First-principles data

1. monoclinic hafnium dioxide, pair made of an interstitial H atom and an O vacancy, C1-symmetric defect at the 3-fold O site, q = +1: HSE06 at r2SCAN's lattice (remark: the H fills the vacancy) mean H–Hf distance (defect H to 2 Hf neighbours) 2.141 Å